ZnHfN₂ in I4₁/amd, #141 / DFT-r2SCAN / mass per unit volume: 10.01 g/cc / mean nearest-neighbour distance: 2.179 Å / lattice parameter a: 4.342 Å / lattice parameter c: 9.576 Å / average Zn-site bond length (6 nearest neighbors): 2.315 Å
CsCaBN₂ in I4̄m2, #119 / DFT-HSE06 / mass per unit volume: 2.843 g/cc / mean nearest-neighbour distance: 1.907 Å / lattice parameter a: 5.111 Å / lattice parameter c: 9.472 Å / average Cs-site bond length (4 nearest neighbors): 2.753 Å
Ru₇Rh in P6̄m2, #187 / DFT-r2SCAN / mass per unit volume: 12.45 g/cc / mean nearest-neighbour distance: 2.635 Å / lattice parameter a: 2.702 Å / lattice parameter c: 17.10 Å / average Rh-site bond length (12 nearest neighbors): 2.691 Å
Ag₂RhCu in P4mm, #99 / DFT-r2SCAN / mass per unit volume: 10.62 g/cc / mean nearest-neighbour distance: 2.655 Å / lattice parameter a: 2.787 Å / lattice parameter c: 7.694 Å / average Ag-site bond length (12 nearest neighbors): 2.827 Å
Cs₂Na₃LiBiAs in Pm, #6 / DFT-HSE06 / mass per unit volume: 3.617 g/cc / mean nearest-neighbour distance: 3.134 Å / lattice parameter a: 7.464 Å / b: 5.183 Å / lattice parameter c: 7.425 Å / cell angle beta (conventional cell): 91.00 degrees
NiIr₅ in P6̄m2, #187 / DFT-r2SCAN / mass per unit volume: 20.56 g/cc / mean nearest-neighbour distance: 2.635 Å / lattice parameter a: 2.717 Å / lattice parameter c: 12.88 Å / average Ir-site bond length (12 nearest neighbors): 2.698 Å
BaSrSbF in P4/nmm, #129 / DFT-r2SCAN / mass per unit volume: 4.724 g/cc / mean nearest-neighbour distance: 3.004 Å / lattice parameter a: 5.135 Å / lattice parameter c: 9.749 Å / average Sb-site bond length (4 nearest neighbors): 3.269 Å
CaIrRuGe₂ in I4̄m2, #119 / DFT-r2SCAN / mass per unit volume: 8.837 g/cc / mean nearest-neighbour distance: 2.598 Å / lattice parameter a: 4.216 Å / lattice parameter c: 10.12 Å / average Ir-site bond length (4 nearest neighbors): 2.433 Å
LaYP₂ in P4/mmm, #123 / DFT-r2SCAN / mass per unit volume: 4.717 g/cc / mean nearest-neighbour distance: 2.940 Å / average nearest-neighbor distance around La (CN = 6): 2.944 Å / average nearest-neighbor distance around Y (CN = 6): 2.944 Å
TiAg₂In₄ in P4/mmm, #123 / DFT-r2SCAN / mass per unit volume: 8.102 g/cc / mean nearest-neighbour distance: 2.864 Å / lattice parameter a: 4.628 Å / lattice parameter c: 6.917 Å / average Ti-site bond length (14 nearest neighbors): 3.115 Å
HRhO₂ in Pmn2₁, #31 / r²SCAN+D3(BJ) / mass per unit volume: 6.040 g/cc / mean nearest-neighbour distance: 1.506 Å / lattice parameter a: 3.081 Å / b: 6.026 Å / lattice parameter c: 4.025 Å / O-site bond distance averaged over the first neighbor shell: 1.834 Å
cubic calcium metasilicate perovskite, uniaxial strain ε = +1% along [001] / DFT-r2SCAN / mass per unit volume: 4.219 g/cc / mean nearest-neighbour distance: 1.932 Å / shortest center-to-vertex distance in the Ca coordination polyhedron: 2.518 Å / maximum distance from Ca to its first-shell neighbors: 2.534 Å / avg. transverse strain ε_T: -0.297 % [measured: unstrained CaSiO3 (perovskite, Pm-3m): density = 4.25 g/cm³]
CoCuW₂P₄ in P3̄m1, #164 / DFT-r2SCAN / mass per unit volume: 9.286 g/cc / mean nearest-neighbour distance: 2.357 Å / lattice parameter a: 3.349 Å / lattice parameter c: 11.31 Å / average Cu-site bond length (6 nearest neighbors): 2.402 Å
ordered InTe₀.₅Se₀.₅ in R3m, #160 / r²SCAN+D3(BJ) / mass per unit volume: 5.531 g/cc / mean nearest-neighbour distance: 2.742 Å / lattice parameter a: 4.177 Å / lattice parameter c: 26.00 Å / average In-site bond length (4 nearest neighbors): 2.758 Å
ordered Zr₀.₅Ti₀.₅Zn₂ in F4̄3m, #216, +1.5% (001) biaxial strain / DFT-r2SCAN / mass per unit volume: 6.925 g/cc / mean nearest-neighbour distance: 2.695 Å / shortest center-to-vertex distance in the Ti coordination polyhedron: 2.970 Å / maximum distance from Ti to its first-shell neighbors: 3.148 Å / out-of-plane strain ε_⊥ for the (001) orientation: -0.982 %
zinc orthovanadate in P1̄, #2, at p = 15 GPa / DFT-r2SCAN / mass per unit volume: 5.389 g/cc / mean nearest-neighbour distance: 1.761 Å / shortest center-to-vertex distance in the V coordination polyhedron: 1.673 Å / maximum distance from V to its first-shell neighbors: 1.734 Å / relative volume change: -17.88 % [measured: Zn3V2O8 (Cmce) at ambient pressure: density = 5000 kg/m³]
ordered WGe₀.₅Si₀.₅ in Fm3̄m, #225 / DFT-r2SCAN / mass per unit volume: 13.34 g/cc / mean nearest-neighbour distance: 2.665 Å / lattice parameter a: 6.155 Å / average W-site bond length (8 nearest neighbors): 2.665 Å
Ba₂MgSeO₆ in Fm3̄m, #225 / DFT-HSE06 / mass per unit volume: 6.281 g/cc / mean nearest-neighbour distance: 2.048 Å / lattice parameter a: 7.943 Å / average Mg-site bond length (6 nearest neighbors): 2.158 Å
LiRh₂In in Fm3̄m, #225 / DFT-r2SCAN / mass per unit volume: 9.224 g/cc / mean nearest-neighbour distance: 2.675 Å / lattice parameter a: 6.179 Å / average In-site bond length (8 nearest neighbors): 2.675 Å
SrSn₄S₅ in Immm, #71 / DFT-r2SCAN / mass per unit volume: 4.739 g/cc / mean nearest-neighbour distance: 2.912 Å / lattice parameter a: 4.154 Å / b: 5.867 Å / lattice parameter c: 20.78 Å / average nearest-neighbor distance around S (CN = 6): 2.937 Å
MgZnTh₂N₄ in Pmm2, #25 / DFT-HSE06 / mass per unit volume: 8.095 g/cc / mean nearest-neighbour distance: 2.241 Å / lattice parameter a: 3.679 Å / b: 4.230 Å / lattice parameter c: 8.039 Å / average nearest-neighbor distance around Mg (CN = 4): 2.202 Å
Ru4Ni3PdP4 in P-43m / DFT-r2SCAN / mass per unit volume: 8.528 g/cc / mean nearest-neighbour distance: 2.324 Å / lattice parameter a: 5.404 Å / average nearest-neighbor distance around Pd (CN = 4): 2.390 Å / average nearest-neighbor distance around Ni (CN = 4): 2.324 Å
PtIr₂Cu in P4/mmm, #123 / DFT-r2SCAN / mass per unit volume: 19.25 g/cc / mean nearest-neighbour distance: 2.657 Å / lattice parameter a: 2.731 Å / lattice parameter c: 7.436 Å / average Pt-site bond length (12 nearest neighbors): 2.730 Å
Zr₈Pd in I4/mmm, #139 / DFT-PBEsol / mass per unit volume: 7.368 g/cc / mean nearest-neighbour distance: 2.960 Å / lattice parameter a: 10.79 Å / lattice parameter c: 3.240 Å / Zr-site bond distance averaged over the first neighbor shell: 3.157 Å